crystal; space group; system; method; semilocal ionisation potential IP = E_vac − E_V [eV]; electron affinity χ from a semilocal functional [eV]; experimental value
TlZn2Ga3S8; P-4; (120) surface; r²SCAN+rVV10; 6.74; 4.76; -
BaAlO₄B; C2/c, no. 15; (100) slab; r²SCAN; 6.08; 0.75; -
KPbOF; P4/nmm; (001) surface; r²SCAN+rVV10; 4.81; 1.57; -
Mo₂WO₉; P2₁/m, no. 11; (001) slab; r²SCAN+rVV10; 8.90; 6.82; -
BeZnO₂; Pna2₁, no. 33; (100) slab; r²SCAN+rVV10; 6.70; 3.18; -
Rb₂B₉C₂N₇; Amm2, no. 38; (100) slab, against: water; r²SCAN; 0.85; -0.70; -
ZnW2O2S5; C2; (100) surface, against: water; r²SCAN+rVV10; 7.11; 5.52; -
ottemannite Sn₂S₃; -; (001) slab; r²SCAN+rVV10; 5.20; 4.55; Sn2S3 (Pnma): ionisation energy 4.66 eV (single crystal, 300 K, XPS), electron affinity 3.56 eV (single crystal, 300 K, XPS and IPES)